We ran PBE on Ga2AlP3 (gallium aluminum phosphide) (space group I-4m2) (-2.4% biaxial strain in the (001) plane, other dimensions held) (remark: without LO-TO splitting) and found that its highest-frequency Γ mode without LO–TO splitting is 461 cm^-1.